* rock-salt PbSe (Fm-3m), (110) surface, 8.8 Å film: HSE06 computed energy band gap 1.76 eV; vs measured: bulk PbSe (halite, Fm-3m): band gap = 0.26 eV (298 K)
* ZrWMo$_{2}$Si$_{4}$ (Pmm2), Ag atom occupying a W lattice site, 1-in-4 replacement: r2SCAN+SOC (remark: doubtful: it includes the strain energy of another functional's geometry) ΔE$_{sub}$ 0.89 eV
* AgAl (P2/m), (100) facet, 3.7 Å thick film: EAM (force field) surface formation energy 1.22 J/m2
* GaN, neutral interstitial Ga, 36-atom simulation cell: PBE computed largest energy gap near the Fermi level 1.052 eV, computed energy gap between occupied and unoccupied states 0.000 eV; vs measured: undoped GaN (2H, P63mc): band gap = 3.4 eV